r2SCAN+rVV10 run on CaF2(111), ligand transfer F* + Si(CH3)4 → CH3* + SiF(CH3)3, which hands CH3 to a top Ca atom (originally bonded to 7 F), 1.52 nm² cell finished: carbon-calcium distance in the transition-state geometry, for the bond that forms = 2.83 Å, silicon-fluorine distance in the transition-state geometry, for the bond that forms = 1.70 Å, r(Si-C) at the TS, bond broken = 2.45 Å, length of the shortest of 3 scissile F-Ca bonds in the transition-state geometry = 2.33 Å, F–Ca separation at the saddle point (longest of 3 bonds broken in the reaction) = 4.71 Å, lower bound on ν‡, the imaginary frequency at the saddle point = 538 1/cm